Computed values

Crystal  Case  Method  Remark  Result
Si–Si bond cleavage by water in the presence of aqueous F⁻ in the Si model cluster Si(SiH3)F2-SiH3  1 M etchant, 3 more waters treated explicitly, associative channel  ωB97M-V/SMD//B3LYP-D4  this method missed its lab check  ΔG‡ at 25 °C (maximum rise in G from the reactants or any prior on- or off-path minimum) 70.1 kJ/mol; log10 of the per-bond transition state theory rate in s⁻¹ at 25 °C in 1 M etchant 0.5; log10 of the bimolecular Eyring rate constant per bond (L mol⁻¹ s⁻¹, 25 °C, dilute limit) 3.5
Si–Si cleavage step in silicon wet etching by aqueous HF/acetic acid (cluster model SiH2(SiH3)-SiH3)  3 extra explicit H2O, [preassociated etchant] = 1 M, associative mechanism  ωB97M-V/SMD//B3LYP-D4  this method missed its lab check  ΔG‡(25 °C, largest rise from reactants or any earlier minimum) 102.3 kJ/mol; base-10 logarithm of the per-bond Eyring rate in s⁻¹ at 25 °C and a pre-associated etchant concentration of 1 mol L⁻¹ -5.1
aqueous oxidation of the Si-Si bond of Si(SiH3)(CH3)(OH)-SiH3 (a cluster model of silicon with carbon) by H2O2  3 more waters included explicitly, 1 mol dm⁻³ etchant, oxidation proceeds stepwise  PBE0-D3(BJ)/SMD//B3LYP-D4  this method missed its lab check  ΔG‡(25 °C, largest rise from reactants or any earlier minimum) 106.4 kJ/mol; log10 of the per-bond transition state theory rate in s⁻¹ at 25 °C in 1 M etchant -5.8
the aqueous cleavage of the Si-N bond of Si(NH2)3-NHSi(NH2)3 (a cluster model of silicon nitride) by water  3 further explicit waters, in pure water, associative path  ωB97M-V/SMD//B3LYP-D4  this method missed its lab check; ωB97M-V's Si-N barriers are far below those from measured etch rates  ΔG‡(25 °C, largest rise from reactants or any earlier minimum) 72.1 kJ/mol; log10 of the Eyring rate constant per bond (s⁻¹) in pure water at 25 °C 0.2